According to r2SCAN, Al,Sc-codoped polar orthorhombic (Pca2_1) ZrO$_2$ with Al on 6.25% and Sc on 6.25% of the cation sites and compensating vacancies on 3.12% of the O sites (stress-free, one quasi-random Zr28Al2Sc2O62 cell) (remark: the polar phase is strongly distorted; a more distorted form of the stress-free polar phase is lower; linear only in small fields) has a mean static relative permittivity at constant strain of 32.1, a static dielectric constant for E ∥ a (long axis), clamped cell of 20.8, a strain-clamped static dielectric constant ε$_{bb}$ of 28.8 and a static dielectric constant along the polar c axis at fixed strain of 46.7.
At the r2SCAN on HSE06 geometries level, the O–B complex (OC–BSi) in 4H-silicon carbide (4H polytype, charge 0, spin 1/2, on the hexagonal site of C and the quasi-cubic site of Si, about Cs symmetry, nucleus: C with 4 Si at 1.88 to 1.90 Å, 4.4 Å from the atom with the most spin, mean of 2 alike) shows a Voronoi atomic spin population ρ of 0.012 electrons.
At the transition-state theory on r2SCAN+rVV10 level, the reaction Ru(EtCp)(NC4H4) → C11H12NRu* + H* (by C-H scission; Ru(EtCp)(NC4H4) = (ethylcyclopentadienyl)(pyrrolyl)ruthenium) on clean Co(0001) (0.84 nm² cell, gas at 10 Pa) (remark: this method missed its lab check on sticking probabilities; a higher saddle may lie on the way; crowded by its periodic images; the adsorbed molecule has a nearly broken bond; with estimated vibrations) shows an Arrhenius activation energy of the surface reaction starting from the adsorbed state at 250 °C of 1.32 eV, a log₁₀ of the Arrhenius prefactor for the surface reaction starting from the adsorbed state, in s⁻¹, at 250 °C of 13.8 and a log10 of the rate constant from the adsorbed state in s⁻¹ at 250 °C of 1.1.
According to DD-PBE0, oxygen vacancy in amorphous In–Ga–Zn–O (In:Ga:Zn = 1:1:4) (mean over sites) (remark: a learned potential made the glass; may be too deep; leaves out levels buried in the valence band, so may be too shallow; some of its traps are shallow in r2SCAN, and may ionise in a larger cell) has an occupied KS defect level relative to the CBM, charge state 0 of -2.23 eV.
According to binary-encounter-Bethe (BEB) theory on Hartree-Fock orbitals with an ωB97M-V threshold, gaseous NbO2Cl (name: chlorodioxoniobium) (remark: not checked against measurements; Hartree-Fock's electronic state may differ from DFT's) has a Maxwell-averaged electron ionisation rate coefficient ⟨σv⟩ at T$_e$ = 2 eV of 1.4e-16 m³/s, a Maxwell-averaged electron ionisation rate coefficient ⟨σv⟩ at T$_e$ = 3 eV of 1.4e-15 m³/s, a Maxwell-averaged electron ionisation rate coefficient ⟨σv⟩ at T$_e$ = 5 eV of 1.1e-14 m³/s and a Maxwell-averaged electron ionisation rate coefficient ⟨σv⟩ at T$_e$ = 10 eV of 6.1e-14 m³/s.
At the r2SCAN-D4/SMD//B3LYP-D4 level, the aqueous oxidation of the Ge-Si bond of GeH(GeH3)(SiH3)-SiH3 (a cluster model of SiGe) by peracetic acid (3 further explicit waters, etchant at 1 mol/L, one-step oxidation) (remark: this method missed its lab check) shows a ΔG of the reactant complex vs. separated reactants (25 °C) of 22.3 kJ mol⁻¹, a Gibbs energy of the transition state relative to the separated reactants (Ge-O forms, Si-O forms, Ge-Si breaks, O-O breaks and H transfer, 25 °C) of 70.5 kJ/mol and a Gibbs free energy of the product complex relative to the separated reactants at 25 °C of -381.0 kJ mol⁻¹.
According to r2SCAN + Boltzmann transport with a constant relaxation time, TaNiAs (space group Pnma, No. 62) (r2SCAN structure, axes b < a < c) (remark: this method missed its lab check on Hall coefficients for a constant mean free path; a component's sign depends on the scattering that is assumed) has an initial slope dρ_H/dB of the ordinary Hall resistivity for B ∥ a at 295 K (negative if electron-like) of 12.6 ×10⁻¹⁰ m³/C, a weak-field ordinary Hall coefficient at 295 K with the magnetic field along the b axis of 51.1 ×10⁻¹⁰ m³/C, a normal Hall coefficient at 295 K in a weak magnetic field parallel to c (negative for n-type conduction) of -1.59 ×10⁻¹⁰ m³/C and a direction-averaged initial slope dρ_H/dB of the ordinary Hall resistivity at 295 K (negative if electron-like) of 20.7 ×10⁻¹⁰ m³/C.
According to B2GP-PLYP-D3(BJ)//ωB97X-D3(BJ), the gas-phase dissociative ionization e⁻ + AlMeCl2 → AlCl2⁺ + CH3 + 2 e⁻ (remark: not checked against measurements) has a thermodynamic threshold (T = 0 K) of 11.31 eV.
At the r2SCAN on r2SCAN+rVV10 geometries level, the 6-cation-layer unsupported (101) slab of polar Pmn2_1 HfO$_2$ (indexed on a 3.4 × 5.1 × 3.8 Å cell, with 1 × (F⁻ added on the positive face and O replaced by F on the negative face) per 26 Å² cell) (remark: not checked against measurements) shows a ΔE$_{bulk}$ of the parent phase relative to the m-phase (P21/c) of 125.0 meV per cation.
At the r2SCAN + T-matrix and Boltzmann transport level, Au on Mg's site in MgO (space group Fm-3m) (charge -1, no free-carrier scattering, 1e20 defects/cm³) (remark: this method missed its lab check on dopants that give free carriers; the defect's scattering is probably a little low; may not be converged in the phonon mesh) shows a drop in κ$_{lat}$ at T = 300 K of 32 % and an increase in thermal resistivity at 300 K of 8.9 m K/kW.
At the optB88-vdW//rev-vdW-DF2 level, the elementary step SiCl$_2$F* + * → SiClF* + Cl* on C54-TiSi$_2$(111) with Si termination (remark: the same calculation in rev-vdW-DF2 missed its lab check; the saddle has no imaginary mode on a rigid slab) shows an activation energy from the adsorbed reactant of 0.25 eV.
According to PBEsol, a SrTiO$_3$/CaZrO$_3$ superlattice (perovskite structure, (110) orientation) (1 and 1 cation planes in turn, stress-free, space group Ccc2, pseudocubic axes a ≤ b) (remark: not checked against measurements; omits the quantum motion that keeps real SrTiO3 non-polar) has a mean polar off-centring of titanium along the a axis of 0.000 Å, an average polar shift of Ti in the b direction of 0.000 Å and a mean Ti polar displacement ⟨u$_c$⟩ of 0.236 Å.